{"compound": "Nb4AlSiC2", "space_group": "P-6m2", "method": "MACE-MPA-0 (machine-learned potential)", "elastic stiffness c44 [GPa]": 115.5, "Poisson's ratio (Voigt–Reuss–Hill average)": 0.282, "longitudinal sound velocity v_l (polycrystalline) [km/s]": 6.694, "speed of sound (shear waves, polycrystal) [km/s]": 3.690, "θ_D from the mean sound velocity [K]": 503.7}